First-principles data

Crystal & Symmetry & System & Theory & Coherence fraction κ$_{C}$/(κ$_{P}$ + κ$_{C}$) at 300 K from r2SCAN BTE calculations with one element's mass modified [%] & r2SCAN BTE 4ph share of heat-carrying phonon scattering at T = 300 K with mass substitution on one element [%] & Mean free path above which phonons carry half of the heat at 300 K (Boltzmann transport equation, r²SCAN, altered mass for one element) [nm] & BTE-calculated LTC along the a axis at 300 K using r2SCAN with one element assigned a different mass [W m-1 K-1] & κ$_{L}$ along b at 300 K (r2SCAN, phonon BTE, modified mass for one element) [W m-1 K-1] & r²SCAN Boltzmann transport lattice thermal conductivity κ$_{lat}$ along c at 300 K with an artificial mass for one element [W m-1 K-1] \\
\hline
Ag3 Ga3 Se8 Si1 & P-4, no. 81 & temperature: 300, mass of: Se, mass: 32.1 & Boltzmann equation in r2SCAN, with Se's mass set to 32.1 & 14.83 & 32.0 & 26.1 & 0.88 & 0.88 & 0.72 \\
K2PbO3 & P63/mcm & temperature: 300, mass of: K, mass: 133.0 & Boltzmann equation in r2SCAN, with K's mass set to 133 & 9.45 & 11.2 & 20.9 & 3.37 & 3.37 & 2.21 \\
spinel Mg$_{2}$GeO$_{4}$ & - & temperature: 300, mass of: Mg, mass: 100.0 & Boltzmann equation in r2SCAN, with Mg's mass set to 100 & 1.42 & 4.2 & 219.5 & 23.68 & 23.68 & 23.68 \\
copper beryllium aluminum telluride CuBe$_{2}$AlTe$_{4}$ & I-42m, no. 121 & temperature: 300, mass of: Cu, mass: 107.9 & Boltzmann equation in r2SCAN+rVV10, with Cu's mass set to 107.9 & 0.46 & 10.1 & 204.7 & 13.67 & 13.67 & 12.08 \\